DFT results

With ωB97M-V//ωB97X-D3(BJ), we obtain for gaseous Al(CH2SiMe3)Cl2 (name: dichloro(trimethylsilylmethyl)aluminium) a change in the cation's energy on relaxing from the neutral's geometry (the cation is rearranged) of -0.92 eV. With ωB97M-V//ωB97X-D3(BJ), we obtain for gaseous ZrCl3 (name: zirconium trichloride) a change in the cation's energy on relaxing from the neutral's geometry of -0.22 eV. Calculations on gaseous YCl2(NEtMe) (name: dichloro(ethylmethylamido)yttrium) with ωB97M-V//ωB97X-D3(BJ) yield a change in the cation's energy on relaxing from the neutral's geometry (the cation is rearranged) of -0.70 eV and a change in the anion's energy on relaxing from the neutral's geometry of -0.13 eV. With ωB97M-V//ωB97X-D3(BJ), we obtain for gaseous BMe(NH2) (name: amido(methyl)boron) a change in the cation's energy on relaxing from the neutral's geometry of -1.34 eV. With ωB97M-V//ωB97X-D3(BJ), we obtain for gaseous MoS2 (name: molybdenum disulfide) (remark: spin-contaminated) a change in the cation's energy on relaxing from the neutral's geometry of -0.14 eV. With ωB97M-V//ωB97X-D3(BJ), we obtain for gaseous Sn(allyl)2 (name: bis(allyl)tin) a change in the cation's energy on relaxing from the neutral's geometry (the cation is rearranged) of -0.47 eV. Calculations on gaseous TeH(CF3) (name: hydrido(trifluoromethyl)tellurium) with ωB97M-V//ωB97X-D3(BJ) yield a change in the cation's energy on relaxing from the neutral's geometry of -0.15 eV. Calculations on gaseous TaCl (name: tantalum monochloride) with ωB97M-V//ωB97X-D3(BJ) (remark: a ground state's spin is unsure) yield a change in the cation's energy on relaxing from the neutral's geometry of -0.08 eV and a change in the anion's energy on relaxing from the neutral's geometry of -0.11 eV. Calculations on gaseous BBr3 (name: boron tribromide) with ωB97M-V//ωB97X-D3(BJ) yield a change in the cation's energy on relaxing from the neutral's geometry of -0.23 eV and a change in the anion's energy on relaxing from the neutral's geometry of -0.50 eV. With ωB97M-V//ωB97X-D3(BJ), we obtain for gaseous NiO (name: nickel monoxide) a change in the cation's energy on relaxing from the neutral's geometry of 0.00 eV. With ωB97M-V//ωB97X-D3(BJ), we obtain for gaseous WOCl4(SMe2) (name: tetrachloro(dimethyl sulfide)oxotungsten) (remark: DFT may falsely share the charge between the ion's pieces) a change in the cation's energy on relaxing from the neutral's geometry (the cation is in loosely held pieces) of -0.88 eV. With ωB97M-V//ωB97X-D3(BJ), we obtain for gaseous CrS (name: chromium monosulfide) (remark: spin-contaminated) a change in the cation's energy on relaxing from the neutral's geometry of -0.01 eV and a change in the anion's energy on relaxing from the neutral's geometry of 0.00 eV.